Computed values

| crystal | symmetry | case | theory | remark | result |
|---|---|---|---|---|---|
| hexagonal Ti2AlN | P63/mmc, hexagonal | interstitial Mn (Mn_i) diffusion | r²SCAN | - | Mn magnetic moment in the lowest-energy configuration 2.71 μ_B; defect relaxation volume in the ground state 11.2 Å3; minimum Mn-Al distance in the ground state 2.25 Å; minimum Mn-Ti distance in the ground state 2.56 Å |
| hexagonal Ta5N6 | P63/mcm, hexagonal | point defect Mn_Ta, lowest-energy inequivalent site | RPBE on r2SCAN geometries | a structure wasn't relaxed in its final electronic state | Mn magnetic moment 3.88 μ_B |
| tetragonal Ti2CN | I41/amd, tetragonal | Mn diffusing by the vacancy mechanism, alloy with ordered site occupancy, diffusing atom at a Ti lattice site, forming a pair with a missing Ti atom | RPBE on r2SCAN geometries | - | transition-state manganese magnetic moment 2.11 μ_B |
| hexagonal VN | P-6m2, hexagonal | point defect Mn_V | PBEsol on r2SCAN geometries | - | Mn magnetic moment 0 μ_B |
| cubic ZrC | Fm-3m, cubic | interstitial Mn (Mn_i) diffusion | optB86b-vdW on r2SCAN geometries | - | transition-state manganese magnetic moment 0 μ_B |
| cubic Ir | Fm-3m, cubic | Mn impurity on the (111) surface, Mn adsorbed against a close-packed step (type B, triangular microfacet), adatom spacing 8.1 Å along the step, unreconstructed vicinal (332) with 12.5 Å terraces | PBEsol | - | Mn magnetic moment 3.7 μ_B |
| W | Pm-3n | Mn migration by the vacancy mechanism, on W's site, paired with a vacancy of W | optB86b-vdW on r2SCAN geometries | - | Mn magnetic moment in the lowest-energy configuration 0.76 μ_B |